Calculated properties

crystal, space group, functional, formation energy [eV atom⁻¹]
NiIr2Zn4, "I4/mmm, No. 139", DFT-r2SCAN, -0.25